{"formula": "RbSrGeCl5", "sg": "C2/c, #15", "xc": "r²SCAN+rVV10 shifted to the HSE06 gap", "refractive index at long wavelengths": 1.73, "electronic permittivity": 3.01, "refractive index at 589 nm": 1.77, "birefringence at long wavelengths": 0.069, "birefringence at 589 nm": 0.080, "Abbe number": 26}
{"formula": "Hf6Co7Ga16", "sg": "Fm-3m, #225", "xc": "r2SCAN", "density [g/cm³]": 10.2}
{"formula": "W2Mo3Si3", "sg": "Ibam, #72", "xc": "r2SCAN", "field gradient Vzz (W) [×10²¹ V/m²]": -10.5, "field gradient's asymmetry (W)": 0.63}
{"formula": "Ti3InGa2", "sg": "P4/mmm, #123", "xc": "r2SCAN", "colour CIELAB (L*)": 75, "colour CIELAB (a*)": 0.00, "colour CIELAB (b*)": 2, "colour CIELAB (C*)": 2}
{"formula": "C13H15NOS2", "sg": "P21, #4", "xc": "r²SCAN+rVV10", "elastic constant (C44) [GPa]": 6.2, "elastic constant (C55) [GPa]": 5.3, "elastic constant (C66) [GPa]": 5.4, "elastic constant (C15) [GPa]": -2.6, "elastic constant (C25) [GPa]": 0.1, "elastic constant (C35) [GPa]": 1.0}
{"formula": "CsBi3S5", "sg": "Pnma, #62", "xc": "r²SCAN+rVV10 shifted to the HSE06 gap", "refractive index at 589 nm (along a)": 3.52, "refractive index at 589 nm (along b)": 3.63, "refractive index at 589 nm (along c)": 3.54}
{"formula": "Ba2AuS", "sg": "Pmmn, #59", "xc": "r²SCAN+rVV10", "colour CIELAB (L*)": 37, "colour CIELAB (a*)": 8, "colour CIELAB (b*)": -13, "colour CIELAB (C*)": 15}
{"formula": "Ca2Ag3Ga2", "sg": "C2/m, #12", "xc": "r2SCAN", "width of hyperbolic range [eV]": 0.00, "mean interband ε2 from 800 to 2500 nm": 47}
{"formula": "LaRuP2", "sg": "P21/m, #11", "xc": "r2SCAN", "absorption of a small sphere in water (400 to 700 nm) [μm²/μm³]": 15, "absorption of a small sphere in water (700 to 1350 nm) [μm²/μm³]": 4.8}
{"formula": "Ca8As5P", "sg": "I-4, #82", "xc": "r²SCAN+rVV10", "unscreened plasma energy of free electrons [eV]": 1.91, "lowest plasmon [eV]": 14.29, "sunlight absorbed by an opaque piece [%]": 69, "daylight through a 10 nm film [%]": 85, "width of hyperbolic range [eV]": 0.00, "mean interband ε2 from 800 to 2500 nm": 10}
{"formula": "CdI2-type silicon disulfide", "xc": "r²SCAN+rVV10", "hole mass (in the ab plane) [m_e]": 0.41, "hole mass (along c) [m_e]": 4.4}
{"formula": "YCuBi2", "sg": "P4/nmm, #129", "xc": "r²SCAN+rVV10", "colour CIELAB (L*)": 79, "colour CIELAB (a*)": 0.00, "colour CIELAB (b*)": -3, "colour CIELAB (C*)": 3}